Calculated properties

1. Ge2SiN4 (#6): PBE+D3(BJ) (remark: doubtful) hole mass (harmonic mean over directions) 1.344 m_e
2. pyrochlore Lu2Ge2O7 (Fd-3m): DFT (PBE) hole mass (harmonic mean over directions) 1.862 m_e